Calculated properties

| crystal | space group | system | functional | result |
|---|---|---|---|---|
| Zr4PtZn | C2/m, #12 | (001) biaxial strain, ε = -1% | MACE-MPA-0 (machine-learned potential) | E(ε) − E(0) 2.373 meV/atom; average in-plane stress (tensile positive) -1.881 GPa |
| Ca2PtZn | Amm2, #38 | -0.8% [010] uniaxial strain | GGA-PBE | a-axis length 4.359 angstrom; unit-cell edge length b 4.194 angstrom; c lattice constant 10.84 angstrom; crystallographic density Dx 5.707 g/cm^3; average distance from each atom to its closest neighbor 2.823 angstrom; shortest Zn–neighbor distance in the first coordination shell 2.581 angstrom |
| TiW | Cmmm, #65 | +3% biaxial strain parallel to (010), zero out-of-plane strain | r²SCAN | DOS near EF (about ±0.2 eV) 1.415 states/eV per atom; average vF 3.877 10⁵ m/s; E(ε) − E(0) 37.86 meV/atom; average in-plane stress (tensile positive) 11.75 GPa |
| HfZrN2F2 | P-4m2 | - | GGA-PBEsol | computed direct band gap 3.614 eV |
| TaNbW2Mo2 | Amm2 | -1% uniaxial strain along [010] | GGA-PBEsol | average volume per atom 16 Å3/atom |
| Ga2Al4As3Sb3 | Cm | +1.5% biaxial strain in the (100) plane | PBE+D3(BJ) | CBM effective mass 0.07 m_e |
| HfTaAlC | P-3m1 | +2.4% uniaxial strain along [0001] | GGA-PBE | average Poisson strain -0.565 % |
| ThAu | Cmcm, #63 | (001) biaxial strain, ε = +0.5% | r²SCAN | average volume per atom 26 Å3/atom |